Simulation summary

When the rubidium thallium thorium bromide RbTlThBr6 [P-31c] is calculated with r2SCAN+rVV10, the quadrupole coupling size (Br) is 62.6 MHz and the highest NQR line (Br) is 33.0 MHz.
When intermetallic LaCoAl2 [Cmcm] is calculated with DFT-r2SCAN, the quadrupole coupling size (Co) is 103 MHz, the highest NQR line (Co) is 22.0 MHz, the field gradient Vzz (Al) is 2.33 ×10²¹ V/m², the field gradient's asymmetry (Al) is 0.28, the quadrupole coupling size (Al) is 8.25 MHz and the highest NQR line (Al) is 2.44 MHz.
When intermetallic La2Cu2In3 [C2/m] is calculated with DFT-r2SCAN, the quadrupole coupling size (Cu) is 7.19 MHz and the highest NQR line (Cu) is 3.77 MHz.
When Sc4GaSbO [Cmcm] is calculated with DFT-r2SCAN, the quadrupole coupling size (Sb) is 44.7 MHz, the highest NQR line (Sb) is 13.4 MHz, the field gradient Vzz (O) is 3.52 ×10²¹ V/m², the field gradient's asymmetry (O) is 0.01, the quadrupole coupling size (O) is 2.18 MHz and the highest NQR line (O) is 0.653 MHz.
We ran DFT-r2SCAN on CaC4O4 [I41/amd] and found that its quadrupole coupling size (O) is 7.09 MHz and its highest NQR line (O) is 1.97 MHz.
When NiAs-type SbTi is calculated with DFT-r2SCAN, the quadrupole coupling size (Sb) is 45.8 MHz and the highest NQR line (Sb) is 13.7 MHz.
We ran DFT-r2SCAN on Sc2Mn2Ge2C [I4/mmm] and found that its quadrupole coupling size (Mn) is 79.5 MHz, its highest NQR line (Mn) is 23.8 MHz, its field gradient Vzz (Ge) is 3.61 ×10²¹ V/m², its field gradient's asymmetry (Ge) is 0.00, its quadrupole coupling size (Ge) is 17.1 MHz and its highest NQR line (Ge) is 2.85 MHz.
We ran DFT-r2SCAN on intermetallic MoGa [P4/nmm] and found that its quadrupole coupling size (Ga) is 33.9 MHz and its highest NQR line (Ga) is 16.9 MHz.
When intermetallic Mg2Ir2Al [Immm] is calculated with DFT-r2SCAN, the quadrupole coupling size (Al) is 23.6 MHz and the highest NQR line (Al) is 6.73 MHz.
We ran DFT-r2SCAN on intermetallic HfTaGa [Fmmm] and found that its quadrupole coupling size (Ta) is 356 MHz, its highest NQR line (Ta) is 74.9 MHz, its field gradient Vzz (Ga) is 6.53 ×10²¹ V/m², its field gradient's asymmetry (Ga) is 0.08, its quadrupole coupling size (Ga) is 27.0 MHz and its highest NQR line (Ga) is 13.5 MHz.
When the lithium magnesium chromium fluoride LiMgCrF6 [P-31c] is calculated with r2SCAN+U, the quadrupole coupling size (Mg) is 0.079 MHz, the highest NQR line (Mg) is 0.024 MHz, the field gradient Vzz (Cr) is 0.36 ×10²¹ V/m², the field gradient's asymmetry (Cr) is 0.00, the quadrupole coupling size (Cr) is 1.30 MHz and the highest NQR line (Cr) is 0.648 MHz.
When intermetallic Mg2ZrRh3 [P-3m1] is calculated with DFT-r2SCAN, the quadrupole coupling size (Zr) is 12.5 MHz and the highest NQR line (Zr) is 3.75 MHz.
We ran DFT-r2SCAN on intermetallic NbMnSn4 [P6222] and found that its quadrupole coupling size (Mn) is 51.6 MHz and its highest NQR line (Mn) is 15.4 MHz.
We ran DFT-r2SCAN on Cu2SO4 [C2/c] and found that its quadrupole coupling size (S) is 1.34 MHz and its highest NQR line (S) is 0.680 MHz.
We ran DFT-r2SCAN on Ba2Mg4InSi3 [P-4m2] and found that its quadrupole coupling size (In) is 435 MHz and its highest NQR line (In) is 72.5 MHz.
We ran DFT-r2SCAN on the calcium magnesium titanium oxide CaMg2Ti2O7 [Cmc21] and found that its quadrupole coupling size (Mg) is 6.69 MHz, its highest NQR line (Mg) is 1.86 MHz, its field gradient Vzz (Ti) is -2.02 ×10²¹ V/m², its field gradient's asymmetry (Ti) is 0.47, its quadrupole coupling size (Ti) is 12.1 MHz and its highest NQR line (Ti) is 2.53 MHz.
When Ge2Li4N6Yb3 [C2/m] is calculated with DFT-r2SCAN, the quadrupole coupling size (Ge) is 51.6 MHz and the highest NQR line (Ge) is 7.98 MHz.
We ran DFT-r2SCAN on the titanium vanadium indium carbide TiVInC [P-6m2] and found that its quadrupole coupling size (V) is 1.51 MHz, its highest NQR line (V) is 0.323 MHz and its field gradient Vzz (C) is 0.02 ×10²¹ V/m².
We ran DFT-r2SCAN on intermetallic Ca2Ag5Zn4 [Fmmm] and found that its quadrupole coupling size (Zn) is 12.4 MHz and its highest NQR line (Zn) is 3.68 MHz.
We ran DFT-r2SCAN on AlGa2Ge2IrSc3 [Amm2] and found that its quadrupole coupling size (Al) is 11.8 MHz, its highest NQR line (Al) is 3.42 MHz, its field gradient Vzz (Ge) is -7.19 ×10²¹ V/m², its field gradient's asymmetry (Ge) is 0.48, its quadrupole coupling size (Ge) is 34.1 MHz and its highest NQR line (Ge) is 5.57 MHz.
We ran r2SCAN+U on NiV2O6·4H2O [C2/c] and found that its quadrupole coupling size (V) is 6.10 MHz and its highest NQR line (V) is 1.30 MHz.
We ran r2SCAN+U on BaK2MnO8V2 [P-3m1] and found that its quadrupole coupling size (Ba) is 94.0 MHz, its highest NQR line (Ba) is 47.0 MHz, its field gradient Vzz (Mn) is -2.16 ×10²¹ V/m², its field gradient's asymmetry (Mn) is 0.00, its quadrupole coupling size (Mn) is 17.2 MHz and its highest NQR line (Mn) is 5.17 MHz.
When Ba2Au4In2Al [I4/mmm] is calculated with DFT-r2SCAN, the quadrupole coupling size (In) is 2.61 MHz, the highest NQR line (In) is 0.436 MHz, the field gradient Vzz (Al) is 3.64 ×10²¹ V/m², the field gradient's asymmetry (Al) is 0.00, the quadrupole coupling size (Al) is 12.9 MHz and the highest NQR line (Al) is 3.88 MHz.
When the ytterbium gold indium germanide Yb3AuIn3Ge2 [P-62m] is calculated with DFT-r2SCAN, the quadrupole coupling size (Ge) is 59.7 MHz and the highest NQR line (Ge) is 9.95 MHz.